α-quartz GeO2, complex formed by an interstitial H atom and an O-site vacancy, charge -1, atom: Ge with 3 O at 1.78 to 1.80 Å and 1 Ge at 2.51 Å, 1.5 Å from the defect; r2SCAN ΔSCF (remark: such values missed their lab check); change in germanium 2p binding energy from its perfect-crystal value -1.30 eV; initial-state contribution to the Ge 2p core-level shift relative to the perfect crystal -0.81 eV; ΔEB(Ge 2p) due to final-state effects (vs. the pristine host) -0.49 eV
hexagonal La2O3, complex formed by an Y-on-La substitution and a Ge-on-La substitution, charge -3, atom: Ge with 2 O at 1.99 to 2.09 Å and 1 La at 3.17 Å, part of the defect; PBEsol ΔSCF on r2SCAN geometries (remark: such values missed their lab check); Ge 2p BE shift referenced to the germanium-on-lanthanum defect with charge +1 -2.58 eV
pseudomorphic Si0.5Ge0.5 on Si(001), Ge atom (bonded to 3 Si at 2.41 to 2.56 Å; 2.1 Å from the defect's centre; 0.7 Å into the Si0.5Ge0.5 from the interface) at a Si vacancy (charge 0; 2.1 Å into the Si0.5Ge0.5 from the interface) in a stack; PBEsol ΔSCF on HSE06 geometries (remark: atoms' shifts narrowly missed their lab check; one small model of the interface); Ge 2p core-level shift relative to the same atom in the defect-free structure -0.27 eV; initial-state contribution to the Ge 2p core-level shift relative to the same atom without the defect 0.05 eV; Ge 2p ΔBE, final-state part (with defect minus without, same atom) -0.32 eV